First-principles data

## BiNi6V (space group P4/mmm), -3% biaxial (001) strain at constant perpendicular cell length
GGA-PBEsol results
lowest optical-branch frequency at the BZ center (negative for an imaginary mode): 61.30 cm-1

## α-zinc pyrovanadate, uniaxially strained by -0.5% along [001]
GGA-PBEsol results
lowest optical-branch frequency at the BZ center (negative for an imaginary mode): 72.03 cm-1
ε∞ (isotropic average): 4.479
directionally averaged long-wavelength refractive index: 2.116

## PScTa (space group P4/nmm)
r²SCAN results
formation energy per atom: -1.02 eV atom⁻¹

## O8Si2TiZr (space group Imm2)
r²SCAN results
average volume per atom: 9.7 A^3/atom

## InNaSe2 (space group C2)
GGA-PBEsol results
remark: doubtful
total (electronic + ionic) dielectric constant: 13.1

## Hg3Zn2S4Te (space group R3m), on the lattice of Cd3Zn2S4Te
HSE results
computed Eg^dir: 0.558 eV

## hexagonal titanium diboride, -2.25% [11-20] uniaxial strain, lateral dimensions fixed
CHGNet 0.3.0 (machine-learned potential) results
strain-induced change in total energy: 5.637 meV atom⁻¹
applied uniaxial stress (σ > 0 for tension): -9.612 GPa

## BaCdOTe (space group P63mc)
r²SCAN results
electron effective mass m*: 0.21 m₀